Simulation summary

tetragonal Al2NP (#115) by MACE-MPA-0 (machine-learned potential) => second-order elastic constant C44 79.86 GPa
hexagonal BGaP2 (#187) by LDA => second-order elastic constant C44 7.28 GPa, Poisson's ratio (Voigt–Reuss–Hill average) 0.282
tetragonal MgSnTe2 (#123) by PBEsol => second-order elastic constant C44 18.99 GPa, Poisson's ratio (Voigt–Reuss–Hill average) 0.255, longitudinal sound speed in the polycrystalline material 3.976 km s⁻¹, vt (polycrystal) 2.280 km s⁻¹, θD^el 245.2 K
half-Heusler PtSbSc by rev-vdW-DF2 => second-order elastic constant C44 61.90 GPa, Poisson's ratio (Voigt–Reuss–Hill average) 0.301, longitudinal sound speed in the polycrystalline material 4.512 km s⁻¹, vt (polycrystal) 2.405 km s⁻¹, θD^el 288.1 K